Simulation summary

formula; space group; functional; remark; total magnetic moment per atom [μ_B/atom]
Ba2YTaO6; Fm-3m; DFT-r2SCAN; -; 0.0
TlBF4; I41/amd; DFT-HSE06; -; 0.0
RbBaAs; P-62m; r2SCAN+rVV10; -; 0.0
HoMgAu; P-62m; DFT-r2SCAN; 4f moments left out; 0.0
MgZn2-type BaMg2; -; DFT-r2SCAN; -; 0.0
Ga2O3; Cmc21; r2SCAN+rVV10; -; 0.0
ordered ZrBeGe0.5Si0.5; P-6m2; r2SCAN+rVV10; -; 0.0
LiIr2B; Fm-3m; DFT-PBE; -; 0.0
CaCdSn2; P4/mmm; DFT-PBEsol; -; 0.0
La2O2(SO4); C2/c; r2SCAN+D4; -; 0.0
CaCl2-type CaBr2; Pnnm; rev-vdW-DF2; -; 0.0
BaCa3OCl6; P63mc; r2SCAN+rVV10; -; 0.0
RaTiN2; P4/nmm; DFT-r2SCAN; -; 0.0
Sc4Os7Ge6; Im-3m; DFT-r2SCAN; -; 0.1
KCu2NbS4; Ama2; r2SCAN+rVV10; -; 0.0
Zr3Te; I-4; DFT-PBEsol; -; 0.0
YPd2Be3; P6/mmm; DFT-PBEsol; -; 0.0
Sr2YH7; Imm2; r2SCAN+rVV10; -; 0.0
CaN2; I4/mmm; DFT-PBEsol; -; 0.0
Sr(SCN)2; C2/m; DFT-r2SCAN; -; 0.0
Ti2SiH; I4/mcm; DFT-r2SCAN; -; 0.0
La2RuC; R-3m; DFT-r2SCAN; -; 0.2
Ac3ZrBi2Sb3; P63/mcm; r2SCAN+rVV10; -; 0.0
HoCoSi2; Cmcm; DFT-r2SCAN; 4f moments left out; 0.0